Computed values

amorphous In-Ga-Zn oxide (In:Ga:Zn = 1:4:1), In atom (neighbours O at 2.08, 2.10, 2.13, 2.15 and 2.26 Å; nearest metal Ga at 3.10 Å; 6.3 Å from the defect) at an O vacancy holding one H (charge 0; as H on metal; the missing O was bonded to 3 Ga; nearest metals Ga at 1.8 Å, Ga at 2.0 Å, Ga at 2.3 Å, In at 2.9 Å and Zn at 3.1 Å); r2SCAN (remark: not checked against measurements; a learned potential made the glass; the structure isn't a minimum in HSE06; this method's Ga and In couplings were 30 to 70% too small in two measured radicals; the isotropic part lacks core polarization; this form is never the stable one in HSE06); Fermi contact term for ¹¹⁵In: 55.3 MHz; A_min(¹¹⁵In) (hyperfine principal value of smallest magnitude): 53.8 MHz; principal hyperfine parameter Aii of ¹¹⁵In (second largest in magnitude): 54.0 MHz; largest-magnitude principal value of the ¹¹⁵In hyperfine tensor: 58.1 MHz
a-InGaZnO4 model prepared by cooling at 3 K/ps, In atom (neighbours O at 2.07, 2.10, 2.11, 2.16 and 2.17 Å; nearest metal Zn at 3.01 Å; 4.92 Å from the defect) at an O vacancy (charge +1; the missing O was bonded to 2 In and 1 Ga; nearest metals Ga at 1.7 Å, In at 1.9 Å, In at 2.4 Å, Zn at 3.2 Å and Zn at 3.3 Å); LAK on r2SCAN geometries (remark: not checked against measurements; a learned potential made the glass; the isotropic part lacks core polarization; this form is never the stable one in HSE06); Fermi contact term for ¹¹⁵In: 40.1 MHz; A_min(¹¹⁵In) (hyperfine principal value of smallest magnitude): 35.1 MHz; principal hyperfine parameter Aii of ¹¹⁵In (second largest in magnitude): 36.1 MHz; largest-magnitude principal value of the ¹¹⁵In hyperfine tensor: 49.0 MHz
non-crystalline In-Ga oxide of metal composition In:Ga = 1:1, metal with the most spin at an O vacancy holding one H (charge 0; with one electron trapped on metals); LAK on r2SCAN geometries (remark: not checked against measurements; a learned potential made the glass; the isotropic part lacks core polarization; such forms are almost never the stable ones; some sites may ionize in a larger cell); isotropic ¹¹⁵In hyperfine coupling (mean over 4 sites where that is In): 6059 MHz; A_iso(¹¹⁵In) (min. of 4 sites where that metal is In): 3383 MHz; highest ¹¹⁵In Fermi contact hyperfine coupling over 4 sites where the metal in question is In: 8032 MHz; scatter (1σ) of the isotropic ¹¹⁵In hyperfine coupling (over 4 sites where that is In): 2223 MHz
non-crystalline In-Ga oxide of metal composition In:Ga = 3:1, In atom (neighbours O at 2.11, 2.11, 2.17, 2.17 and 2.24 Å; nearest metal In at 3.09 Å; 2.2 Å from the defect) at an O vacancy (charge +1; the missing O was bonded to 4 In; nearest metals In at 2.0 Å, In at 2.2 Å, In at 2.3 Å, In at 3.0 Å and Ga at 3.2 Å); r2SCAN (remark: not checked against measurements; a learned potential made the glass; it may ionize in a larger cell; this method's Ga and In couplings were 30 to 70% too small in two measured radicals; the isotropic part lacks core polarization; this form is never the stable one in HSE06); Fermi contact term for ¹¹⁵In: 389 MHz; A_min(¹¹⁵In) (hyperfine principal value of smallest magnitude): 375 MHz; principal hyperfine parameter Aii of ¹¹⁵In (second largest in magnitude): 377 MHz; largest-magnitude principal value of the ¹¹⁵In hyperfine tensor: 414 MHz
amorphous indium gallium zinc oxide with an atomic ratio of In:Ga:Zn = 2:1:1, In atom (neighbours O at 2.04, 2.10, 2.11 and 2.18 Å; nearest metal Zn at 2.92 Å; 2.57 Å from the defect) at an O vacancy (charge +1; the missing O was bonded to 3 In and 1 Zn; nearest metals In at 2.1 Å, Zn at 2.2 Å, In at 2.2 Å, In at 2.6 Å and Ga at 3.3 Å); r2SCAN (remark: not checked against measurements; a learned potential made the glass; it may ionize in a larger cell; this method's Ga and In couplings were 30 to 70% too small in two measured radicals; the isotropic part lacks core polarization; this form is never the stable one in HSE06); Fermi contact term for ¹¹⁵In: 263 MHz; A_min(¹¹⁵In) (hyperfine principal value of smallest magnitude): 261 MHz; principal hyperfine parameter Aii of ¹¹⁵In (second largest in magnitude): 261 MHz; largest-magnitude principal value of the ¹¹⁵In hyperfine tensor: 267 MHz
amorphous indium gallium zinc oxide with an atomic ratio of In:Ga:Zn = 1:2:1, In atom (neighbours O at 2.08, 2.20, 2.23 and 2.31 Å; nearest metal Ga at 2.91 Å; 1.47 Å from the defect) with the most spin in its sphere at an O vacancy holding one H (charge 0; as H on metal; the missing O was bonded to 1 In and 2 Ga; nearest metals In at 1.5 Å, Ga at 1.8 Å, Zn at 2.3 Å, Ga at 2.8 Å and Zn at 3.7 Å); r2SCAN (remark: not checked against measurements; a learned potential made the glass; this method's Ga and In couplings were 30 to 70% too small in two measured radicals; the isotropic part lacks core polarization; this form is never the stable one in HSE06); Fermi contact term for ¹¹⁵In: 3006 MHz; A_min(¹¹⁵In) (hyperfine principal value of smallest magnitude): 2925 MHz; principal hyperfine parameter Aii of ¹¹⁵In (second largest in magnitude): 2931 MHz; largest-magnitude principal value of the ¹¹⁵In hyperfine tensor: 3162 MHz
amorphous indium gallium zinc oxide with an atomic ratio of In:Ga:Zn = 1:3:2, In atom (neighbours O at 2.02, 2.05, 2.07 and 2.08 Å; H at 2.25 Å; nearest metal Zn at 2.88 Å; 2.25 Å from the defect) at interstitial H (charge 0; as H on metal; nearest metals In at 2.2 Å, Ga at 2.7 Å, Ga at 2.9 Å, Zn at 3.0 Å and Zn at 3.0 Å); r2SCAN (remark: a learned potential made the glass; this method's Ga and In couplings were 30 to 70% too small in two measured radicals; the isotropic part lacks core polarization; this form is never the stable one in HSE06); Fermi contact term for ¹¹⁵In: -361 MHz; A_min(¹¹⁵In) (hyperfine principal value of smallest magnitude): -346 MHz; principal hyperfine parameter Aii of ¹¹⁵In (second largest in magnitude): -368 MHz; largest-magnitude principal value of the ¹¹⁵In hyperfine tensor: -369 MHz
non-crystalline In-Ga oxide of metal composition In:Ga = 1:2, In atom (neighbours O at 2.03, 2.07, 2.09 and 2.13 Å; nearest metal Ga at 3.00 Å; 2.09 Å from the defect) at an O vacancy (charge +1; the missing O was bonded to 2 In and 2 Ga; nearest metals Ga at 1.8 Å, In at 2.1 Å, In at 2.2 Å, Ga at 2.5 Å and Ga at 3.8 Å); HSE06 on r2SCAN geometries (remark: not checked against measurements; a learned potential made the glass; this method's Ga and In couplings were 30 to 70% too small in two measured radicals; the isotropic part lacks core polarization; this form is never the stable one in HSE06); Fermi contact term for ¹¹⁵In: 307 MHz; A_min(¹¹⁵In) (hyperfine principal value of smallest magnitude): 282 MHz; principal hyperfine parameter Aii of ¹¹⁵In (second largest in magnitude): 289 MHz; largest-magnitude principal value of the ¹¹⁵In hyperfine tensor: 348 MHz
non-crystalline In-Zn oxide of metal composition In:Zn = 1:3, In atom (neighbours O at 2.09, 2.13, 2.14, 2.16 and 2.22 Å; nearest metal Zn at 2.96 Å; 4.01 Å from the defect) at interstitial H (charge 0; as H on metal; nearest metals Zn at 1.7 Å, Zn at 2.0 Å, Zn at 2.2 Å, Zn at 2.7 Å and Zn at 2.8 Å); LAK on r2SCAN geometries (remark: a learned potential made the glass; the structure isn't a minimum in HSE06; the isotropic part lacks core polarization; this form is never the stable one in HSE06); Fermi contact term for ¹¹⁵In: -43.7 MHz; A_min(¹¹⁵In) (hyperfine principal value of smallest magnitude): -40.2 MHz; principal hyperfine parameter Aii of ¹¹⁵In (second largest in magnitude): -45.4 MHz; largest-magnitude principal value of the ¹¹⁵In hyperfine tensor: -45.5 MHz
amorphous indium gallium zinc oxide with an atomic ratio of In:Ga:Zn = 5:1:3, In atom (neighbours O at 2.12, 2.13, 2.16, 2.18, 2.23 and 2.39 Å; nearest metal In at 3.08 Å; 4.46 Å from the defect) at an O vacancy (charge +1; the missing O was bonded to 3 In and 1 Zn; nearest metals In at 1.9 Å, In at 2.1 Å, In at 2.7 Å, Zn at 2.7 Å and In at 3.6 Å); r2SCAN (remark: not checked against measurements; a learned potential made the glass; it may ionize in a larger cell; this method's Ga and In couplings were 30 to 70% too small in two measured radicals; the isotropic part lacks core polarization; this form is never the stable one in HSE06); Fermi contact term for ¹¹⁵In: 50.2 MHz; A_min(¹¹⁵In) (hyperfine principal value of smallest magnitude): 48.4 MHz; principal hyperfine parameter Aii of ¹¹⁵In (second largest in magnitude): 49.0 MHz; largest-magnitude principal value of the ¹¹⁵In hyperfine tensor: 53.2 MHz
amorphous indium gallium zinc oxide with an atomic ratio of In:Ga:Zn = 2:3:1, In atom (neighbours O at 2.12, 2.15, 2.17, 2.21 and 2.38 Å; H at 2.08 Å; nearest metal Ga at 2.92 Å; 2.08 Å from the defect) at an O vacancy holding one H (charge 0; as H on metal; the missing O was bonded to 2 In, 1 Ga and 1 Zn; nearest metals In at 1.9 Å, In at 2.0 Å, In at 2.6 Å, In at 2.8 Å and Ga at 3.4 Å); HSE06 on r2SCAN geometries (remark: not checked against measurements; a learned potential made the glass; this method's Ga and In couplings were 30 to 70% too small in two measured radicals; the isotropic part lacks core polarization; this form is never the stable one in HSE06); Fermi contact term for ¹¹⁵In: 37.7 MHz; A_min(¹¹⁵In) (hyperfine principal value of smallest magnitude): 36.7 MHz; principal hyperfine parameter Aii of ¹¹⁵In (second largest in magnitude): 36.8 MHz; largest-magnitude principal value of the ¹¹⁵In hyperfine tensor: 39.6 MHz
amorphous indium gallium zinc oxide with an atomic ratio of In:Ga:Zn = 3:2:1, In atom (neighbours O at 2.08, 2.09, 2.14, 2.15 and 2.46 Å; H at 2.02 Å; nearest metal In at 3.16 Å; 2.02 Å from the defect) at an O vacancy holding one H (charge 0; as H on metal; the missing O was bonded to 3 In; nearest metals In at 2.0 Å, In at 2.3 Å, In at 2.5 Å, In at 3.0 Å and In at 3.5 Å); HSE06 on r2SCAN geometries (remark: not checked against measurements; a learned potential made the glass; it may ionize in a larger cell; this method's Ga and In couplings were 30 to 70% too small in two measured radicals; the isotropic part lacks core polarization; this form is never the stable one in HSE06); Fermi contact term for ¹¹⁵In: 245 MHz; A_min(¹¹⁵In) (hyperfine principal value of smallest magnitude): 226 MHz; principal hyperfine parameter Aii of ¹¹⁵In (second largest in magnitude): 227 MHz; largest-magnitude principal value of the ¹¹⁵In hyperfine tensor: 282 MHz
amorphous In-Zn oxide (In:Zn = 5:1), In atom (neighbours O at 2.11, 2.19, 2.19, 2.25, 2.30 and 2.44 Å; nearest metal In at 3.38 Å; 4.67 Å from the defect) at an O vacancy (charge +1; the missing O was bonded to 3 In; nearest metals In at 2.0 Å, In at 2.0 Å, In at 2.3 Å, Zn at 3.4 Å and Zn at 3.5 Å); LAK on r2SCAN geometries (remark: not checked against measurements; a learned potential made the glass; it may ionize in a larger cell; the isotropic part lacks core polarization; this form is never the stable one in HSE06); Fermi contact term for ¹¹⁵In: 82.0 MHz; A_min(¹¹⁵In) (hyperfine principal value of smallest magnitude): 80.0 MHz; principal hyperfine parameter Aii of ¹¹⁵In (second largest in magnitude): 81.0 MHz; largest-magnitude principal value of the ¹¹⁵In hyperfine tensor: 84.0 MHz
non-crystalline In-Zn oxide of metal composition In:Zn = 1:2, In atom (neighbours O at 2.04, 2.11, 2.16 and 2.29 Å; nearest metal Zn at 2.83 Å; 2.13 Å from the defect) with the most spin in its sphere at an O vacancy (charge +1; the missing O was bonded to 4 In; nearest metals In at 1.9 Å, In at 2.1 Å, In at 2.5 Å, Zn at 2.9 Å and In at 2.9 Å); HSE06 on r2SCAN geometries (remark: not checked against measurements; a learned potential made the glass; it may ionize in a larger cell; this method's Ga and In couplings were 30 to 70% too small in two measured radicals; the isotropic part lacks core polarization; this form is never the stable one in HSE06); Fermi contact term for ¹¹⁵In: 2019 MHz; A_min(¹¹⁵In) (hyperfine principal value of smallest magnitude): 1956 MHz; principal hyperfine parameter Aii of ¹¹⁵In (second largest in magnitude): 1961 MHz; largest-magnitude principal value of the ¹¹⁵In hyperfine tensor: 2140 MHz
amorphous indium gallium zinc oxide with an atomic ratio of In:Ga:Zn = 1:1:4, In atom (neighbours O at 2.09, 2.10, 2.11, 2.16 and 2.22 Å; nearest metal Zn at 2.98 Å; 4.83 Å from the defect) at an O vacancy (charge +1; the missing O was bonded to 1 Ga and 2 Zn; nearest metals Ga at 1.8 Å, Zn at 2.0 Å, Zn at 2.3 Å, Zn at 3.1 Å and Zn at 3.1 Å); HSE06 on r2SCAN geometries (remark: not checked against measurements; a learned potential made the glass; this method's Ga and In couplings were 30 to 70% too small in two measured radicals; the isotropic part lacks core polarization; this form is never the stable one in HSE06); Fermi contact term for ¹¹⁵In: 98.0 MHz; A_min(¹¹⁵In) (hyperfine principal value of smallest magnitude): 95.0 MHz; principal hyperfine parameter Aii of ¹¹⁵In (second largest in magnitude): 96.0 MHz; largest-magnitude principal value of the ¹¹⁵In hyperfine tensor: 104 MHz
amorphous indium gallium zinc oxide with an atomic ratio of In:Ga:Zn = 4:1:1, In atom (neighbours O at 2.11, 2.11, 2.12, 2.14 and 2.22 Å; nearest metal In at 3.25 Å; 2.69 Å from the defect) at interstitial H (charge 0; as H on metal; nearest metals Zn at 1.7 Å, In at 2.5 Å, In at 2.7 Å, Zn at 2.9 Å and In at 3.1 Å); LAK on r2SCAN geometries (remark: a learned potential made the glass; the structure isn't a minimum in HSE06; the isotropic part lacks core polarization; this form is never the stable one in HSE06); Fermi contact term for ¹¹⁵In: -75.6 MHz; A_min(¹¹⁵In) (hyperfine principal value of smallest magnitude): -73.2 MHz; principal hyperfine parameter Aii of ¹¹⁵In (second largest in magnitude): -74.9 MHz; largest-magnitude principal value of the ¹¹⁵In hyperfine tensor: -78.7 MHz
amorphous In-Zn oxide (In:Zn = 2:1), In atom (neighbours O at 2.10, 2.14, 2.20, 2.23 and 2.25 Å; nearest metal In at 3.07 Å; 3.64 Å from the defect) at interstitial H (charge 0; as H on metal; nearest metals Zn at 1.7 Å, Zn at 2.4 Å, In at 2.8 Å, In at 3.1 Å and Zn at 3.2 Å); r2SCAN (remark: a learned potential made the glass; the structure isn't a minimum in HSE06; this method's Ga and In couplings were 30 to 70% too small in two measured radicals; the isotropic part lacks core polarization; this form is never the stable one in HSE06); Fermi contact term for ¹¹⁵In: -26.8 MHz; A_min(¹¹⁵In) (hyperfine principal value of smallest magnitude): -24.6 MHz; principal hyperfine parameter Aii of ¹¹⁵In (second largest in magnitude): -27.5 MHz; largest-magnitude principal value of the ¹¹⁵In hyperfine tensor: -28.3 MHz
amorphous indium gallium zinc oxide with an atomic ratio of In:Ga:Zn = 4:2:3, In atom (neighbours O at 2.08, 2.11, 2.12, 2.19 and 2.19 Å; nearest metal Ga at 2.97 Å; 2.96 Å from the defect) at an O vacancy (charge +1; the missing O was bonded to 1 In and 2 Ga; nearest metals Ga at 1.8 Å, In at 1.9 Å, Ga at 2.9 Å, In at 3.0 Å and Zn at 3.3 Å); LAK on r2SCAN geometries (remark: not checked against measurements; a learned potential made the glass; the isotropic part lacks core polarization; this form is never the stable one in HSE06); Fermi contact term for ¹¹⁵In: -51.0 MHz; A_min(¹¹⁵In) (hyperfine principal value of smallest magnitude): -50.0 MHz; principal hyperfine parameter Aii of ¹¹⁵In (second largest in magnitude): -50.3 MHz; largest-magnitude principal value of the ¹¹⁵In hyperfine tensor: -52.7 MHz
amorphous indium gallium zinc oxide with an atomic ratio of In:Ga:Zn = 3:1:2, In atom (neighbours O at 2.12, 2.16, 2.17, 2.22, 2.24 and 2.27 Å; nearest metal Zn at 3.23 Å; 4.0 Å from the defect) at interstitial H (charge 0; as H on metal; nearest metals Zn at 1.9 Å, In at 2.0 Å, Ga at 2.6 Å, In at 2.9 Å and Zn at 3.0 Å); HSE06 on r2SCAN geometries (remark: a learned potential made the glass; the structure isn't a minimum in HSE06; this method's Ga and In couplings were 30 to 70% too small in two measured radicals; the isotropic part lacks core polarization; this form is never the stable one in HSE06); Fermi contact term for ¹¹⁵In: -40.1 MHz; A_min(¹¹⁵In) (hyperfine principal value of smallest magnitude): -39.5 MHz; principal hyperfine parameter Aii of ¹¹⁵In (second largest in magnitude): -40.1 MHz; largest-magnitude principal value of the ¹¹⁵In hyperfine tensor: -40.8 MHz
amorphous indium gallium zinc oxide with an atomic ratio of In:Ga:Zn = 1:1:2, In atom (neighbours O at 2.08, 2.11 and 2.15 Å; nearest metal Zn at 2.70 Å; 2.45 Å from the defect) with the most spin in its sphere at an O vacancy holding one H (charge 0; as H on metal; the missing O was bonded to 1 In, 1 Ga and 2 Zn; nearest metals Ga at 1.8 Å, Zn at 2.3 Å, In at 2.5 Å, Zn at 2.5 Å and Ga at 3.4 Å); HSE06 on r2SCAN geometries (remark: not checked against measurements; a learned potential made the glass; this method's Ga and In couplings were 30 to 70% too small in two measured radicals; the isotropic part lacks core polarization; this form is never the stable one in HSE06); Fermi contact term for ¹¹⁵In: 5658 MHz; A_min(¹¹⁵In) (hyperfine principal value of smallest magnitude): 5556 MHz; principal hyperfine parameter Aii of ¹¹⁵In (second largest in magnitude): 5562 MHz; largest-magnitude principal value of the ¹¹⁵In hyperfine tensor: 5858 MHz